Simulation summary

tetragonal GaZn2PtBa [I4mm, #107]
functional: DFT-PBEsol
density of states within about 0.2 eV of the Fermi energy: 0.505 states/eV per atom
polarization-averaged intraband plasma energy: 4.045 eV
free-carrier plasma energy in the ab plane: 4.190 eV
ħω_p,c: 3.740 eV
ρ × λ (directional average): 17.90 10⁻¹⁶ Ω m²
resistivity–mean free path product in the basal plane: 16.18 10⁻¹⁶ Ω m²

orthorhombic SbGa2NAs2 [Imm2, #44]
functional: DFT-PBEsol
density of states within about 0.2 eV of the Fermi energy: 0.314 states/eV per atom

cubic PdRuP [F-43m, #216]
functional: DFT-r2SCAN
density of states within about 0.2 eV of the Fermi energy: 0.388 states/eV per atom
Fermi velocity averaged over the Fermi surface: 7.287 10⁵ m/s
polarization-averaged intraband plasma energy: 6.290 eV
ρ × λ (directional average): 9.675 10⁻¹⁶ Ω m²

tetragonal PdMoHf2 [P4/mmm, #123]
functional: vdW-DF3-opt1
density of states within about 0.2 eV of the Fermi energy: 0.640 states/eV per atom
Fermi velocity averaged over the Fermi surface: 4.062 10⁵ m/s

cubic AlTiIrNb [F-43m, #216]
functional: MS2
remark: not the ground state
density of states within about 0.2 eV of the Fermi energy: 0.618 states/eV per atom
Fermi velocity averaged over the Fermi surface: 2.384 10⁵ m/s
near-EF spin polarization: 1.36 %
highest spin moment of any atom: 1.583 μ_B

orthorhombic Zn2Pt4ScYSr2 [C222, #21]
functional: OFR2
density of states within about 0.2 eV of the Fermi energy: 0.493 states/eV per atom

trigonal In3Ir2 [P-3m1, #164]
functional: LAK
density of states within about 0.2 eV of the Fermi energy: 0.548 states/eV per atom

hexagonal W3RuCN3 [P-6m2, #187]
functional: DFT-r2SCAN
density of states within about 0.2 eV of the Fermi energy: 0.511 states/eV per atom

WCo5 [P-62m], on the lattice of CuCo5
functional: DFT-HSE06
density of states within about 0.2 eV of the Fermi energy: 0.334 states/eV per atom
near-EF spin polarization: -3.39 %
highest spin moment of any atom: 1.967 μ_B

tetragonal MoTi4Nb3 [P4/mmm, #123]
functional: DFT-PBEsol
density of states within about 0.2 eV of the Fermi energy: 1.828 states/eV per atom

hexagonal AlCu5 [P-62m, #189]
functional: rev-vdW-DF2
density of states within about 0.2 eV of the Fermi energy: 0.289 states/eV per atom

trigonal NbHfSi2C4 [P3m1, #156], -2.25% biaxial strain in the (0001) plane, other dimensions held
functional: mBEEF
density of states within about 0.2 eV of the Fermi energy: 0.360 states/eV per atom
strain energy per atom: 18.49 meV atom⁻¹
mean biaxial stress (tension positive): -10.79 GPa

antiperovskite InSc3N [Pm-3m, #221], -2% uniaxial strain along [111]
functional: WC
density of states within about 0.2 eV of the Fermi energy: 0.470 states/eV per atom

MgInCu4 [F-43m]
functional: MS-B86bl
density of states within about 0.2 eV of the Fermi energy: 0.452 states/eV per atom

tetragonal Al3Ru [P4/nmm, #129]
functional: DFT-HSE06
remark: doubtful: differences from other cells or methods may come from unequal k-meshes, smearings or other settings
density of states within about 0.2 eV of the Fermi energy: 0.451 states/eV per atom

ZrHfNbN3 [P3m1]
functional: HSE12s
density of states within about 0.2 eV of the Fermi energy: 0.275 states/eV per atom